orthorhombic Sc₃SbTe₂ (space group Immm) was studied in r²SCAN+rVV10, where its vibrational Helmholtz free energy at 50 K equals 25 meV/atom, its vibrational Helmholtz free energy at 100 K equals 20 meV/atom, its vibrational Helmholtz free energy at 200 K equals -3 meV/atom, its vibrational Helmholtz free energy at 298 K equals -37 meV/atom, its vibrational Helmholtz free energy at 600 K equals -186 meV/atom and its vibrational Helmholtz free energy at 1000 K equals -442 meV/atom.
Cs2La2PaSe6 (space group C2/m) was studied in r²SCAN+rVV10, where its vibrational Helmholtz free energy at 50 K equals 18 meV/atom, its vibrational Helmholtz free energy at 100 K equals 11 meV/atom, its vibrational Helmholtz free energy at 200 K equals -19 meV/atom, its vibrational Helmholtz free energy at 298 K equals -60 meV/atom, its vibrational Helmholtz free energy at 600 K equals -231 meV/atom and its vibrational Helmholtz free energy at 1000 K equals -517 meV/atom.
hexagonal Zn₂Ni₃O₈ (space group P6₃mc) was studied in r²SCAN+U, where its vibrational Helmholtz free energy at 50 K equals 78 meV/atom, its vibrational Helmholtz free energy at 100 K equals 77 meV/atom, its vibrational Helmholtz free energy at 200 K equals 71 meV/atom, its vibrational Helmholtz free energy at 298 K equals 59 meV/atom, its vibrational Helmholtz free energy at 600 K equals -12 meV/atom and its vibrational Helmholtz free energy at 1000 K equals -161 meV/atom.
Within r²SCAN, Cu2MgSnSe4 (space group P-42m) is found to have a vibrational Helmholtz free energy at 50 K of 27 meV/atom, a vibrational Helmholtz free energy at 100 K of 22 meV/atom, a vibrational Helmholtz free energy at 200 K of -1 meV/atom, a vibrational Helmholtz free energy at 298 K of -35 meV/atom, a vibrational Helmholtz free energy at 600 K of -182 meV/atom and a vibrational Helmholtz free energy at 1000 K of -437 meV/atom.
orthorhombic AgGaSeS (space group I2₁2₁2₁) was studied in r²SCAN, where its vibrational Helmholtz free energy at 50 K equals 29 meV/atom, its vibrational Helmholtz free energy at 100 K equals 23 meV/atom, its vibrational Helmholtz free energy at 200 K equals 0.0 meV/atom, its vibrational Helmholtz free energy at 298 K equals -34 meV/atom, its vibrational Helmholtz free energy at 600 K equals -182 meV/atom and its vibrational Helmholtz free energy at 1000 K equals -437 meV/atom.
monoclinic TaS₃ was studied in r²SCAN+rVV10, where its vibrational Helmholtz free energy at 50 K equals 46 meV/atom, its vibrational Helmholtz free energy at 100 K equals 44 meV/atom, its vibrational Helmholtz free energy at 200 K equals 31 meV/atom, its vibrational Helmholtz free energy at 298 K equals 9 meV/atom, its vibrational Helmholtz free energy at 600 K equals -99 meV/atom and its vibrational Helmholtz free energy at 1000 K equals -300 meV/atom.
Within r²SCAN+rVV10, tetragonal Ba(OH)Br·2H₂O (space group P4/nmm) is found to have a vibrational Helmholtz free energy at 50 K of 175 meV/atom, a vibrational Helmholtz free energy at 100 K of 173 meV/atom, a vibrational Helmholtz free energy at 200 K of 163 meV/atom, a vibrational Helmholtz free energy at 298 K of 147 meV/atom, a vibrational Helmholtz free energy at 600 K of 72 meV/atom and a vibrational Helmholtz free energy at 1000 K of -69 meV/atom.
tetragonal CuGa₂AsSe₂ (space group I4̄m2) was studied in r²SCAN, where its vibrational Helmholtz free energy at 50 K equals 30 meV/atom, its vibrational Helmholtz free energy at 100 K equals 25 meV/atom, its vibrational Helmholtz free energy at 200 K equals 5 meV/atom, its vibrational Helmholtz free energy at 298 K equals -26 meV/atom, its vibrational Helmholtz free energy at 600 K equals -164 meV/atom and its vibrational Helmholtz free energy at 1000 K equals -407 meV/atom.
Within r²SCAN+U, monoclinic NaFe₃(SO₄)₂(OH)₆ (space group C2) is found to have a vibrational Helmholtz free energy at 50 K of 135 meV/atom, a vibrational Helmholtz free energy at 100 K of 134 meV/atom, a vibrational Helmholtz free energy at 200 K of 126 meV/atom, a vibrational Helmholtz free energy at 298 K of 113 meV/atom, a vibrational Helmholtz free energy at 600 K of 44 meV/atom and a vibrational Helmholtz free energy at 1000 K of -95 meV/atom.
Dy2O2S (space group P-3m1) was studied in r²SCAN, where its vibrational Helmholtz free energy at 50 K equals 51 meV/atom, its vibrational Helmholtz free energy at 100 K equals 49 meV/atom, its vibrational Helmholtz free energy at 200 K equals 37 meV/atom, its vibrational Helmholtz free energy at 298 K equals 16 meV/atom, its vibrational Helmholtz free energy at 600 K equals -87 meV/atom and its vibrational Helmholtz free energy at 1000 K equals -281 meV/atom.
Within r²SCAN, Cu2Ge2AsP3 (space group C2) is found to have a vibrational Helmholtz free energy at 50 K of 40 meV/atom, a vibrational Helmholtz free energy at 100 K of 36 meV/atom, a vibrational Helmholtz free energy at 200 K of 21 meV/atom, a vibrational Helmholtz free energy at 298 K of -5 meV/atom, a vibrational Helmholtz free energy at 600 K of -125 meV/atom and a vibrational Helmholtz free energy at 1000 K of -342 meV/atom.
Within r²SCAN+rVV10, GeOF2 (space group Pnna) is found to have a vibrational Helmholtz free energy at 50 K of 66 meV/atom, a vibrational Helmholtz free energy at 100 K of 63 meV/atom, a vibrational Helmholtz free energy at 200 K of 50 meV/atom, a vibrational Helmholtz free energy at 298 K of 28 meV/atom, a vibrational Helmholtz free energy at 600 K of -73 meV/atom and a vibrational Helmholtz free energy at 1000 K of -262 meV/atom.
monoclinic Ca₂NiTeO₆ (space group P2₁/c) was studied in r²SCAN+U, where its vibrational Helmholtz free energy at 50 K equals 66 meV/atom, its vibrational Helmholtz free energy at 100 K equals 64 meV/atom, its vibrational Helmholtz free energy at 200 K equals 56 meV/atom, its vibrational Helmholtz free energy at 298 K equals 40 meV/atom, its vibrational Helmholtz free energy at 600 K equals -44 meV/atom and its vibrational Helmholtz free energy at 1000 K equals -211 meV/atom.
KFe2S3 (space group Cmcm) was studied in r²SCAN, where its vibrational Helmholtz free energy at 50 K equals 36 meV/atom, its vibrational Helmholtz free energy at 100 K equals 32 meV/atom, its vibrational Helmholtz free energy at 200 K equals 13 meV/atom, its vibrational Helmholtz free energy at 298 K equals -16 meV/atom, its vibrational Helmholtz free energy at 600 K equals -148 meV/atom and its vibrational Helmholtz free energy at 1000 K equals -380 meV/atom.
Within r²SCAN+U, monoclinic MgFeGe₂O₆ (space group C2/c) is found to have a vibrational Helmholtz free energy at 50 K of 74 meV/atom, a vibrational Helmholtz free energy at 100 K of 73 meV/atom, a vibrational Helmholtz free energy at 200 K of 65 meV/atom, a vibrational Helmholtz free energy at 298 K of 51 meV/atom, a vibrational Helmholtz free energy at 600 K of -27 meV/atom and a vibrational Helmholtz free energy at 1000 K of -185 meV/atom.
Within r²SCAN, cubic Re₃As₇ (space group Im3̄m) is found to have a vibrational Helmholtz free energy at 50 K of 33 meV/atom, a vibrational Helmholtz free energy at 100 K of 30 meV/atom, a vibrational Helmholtz free energy at 200 K of 14 meV/atom, a vibrational Helmholtz free energy at 298 K of -13 meV/atom, a vibrational Helmholtz free energy at 600 K of -140 meV/atom and a vibrational Helmholtz free energy at 1000 K of -366 meV/atom.